Calculated properties

## Na2Tl6TeBr7 (space group Cm), middle pair
GGA-PBEsol results
E_int of the pair (< 0 for attraction): -0.350 eV